DFT results

[DFT-HSE06] Ca4PbO5 in C2/m: heat of formation = -2.54 eV per atom
[DFT-r2SCAN] Y3InAs2Te2 in R-3m: heat of formation = -1.47 eV per atom
[DFT-r2SCAN] Y2PaRu in Pnma: heat of formation = -0.33 eV per atom
[OFR2] B2 FeCo in Pm-3m: heat of formation = -0.11 eV per atom
[DFT-r2SCAN] MoIrSi in Pnma: heat of formation = -0.57 eV per atom
[DFT-PBEsol] Ta6AlBi in P4mm: heat of formation = -0.04 eV per atom
[DFT-r2SCAN] ordered PdIn0.5Al0.5 in P63/mmc: heat of formation = -0.68 eV per atom
[r2SCAN+D4] YNHCl in R-3m: heat of formation = -1.72 eV per atom
[r2SCAN+U] Mg11Mo12O48 in C2/m: heat of formation = -2.28 eV per atom
[r2SCANh] Ag11Hg6Ge6SbS24 in P1: heat of formation = -0.29 eV per atom
[r2SCAN+rVV10] K3YIr2Te6 in C2/m: heat of formation = -0.86 eV per atom
[r2SCANh] Cu15IrB16Se16S16 in P1: heat of formation = -0.31 eV per atom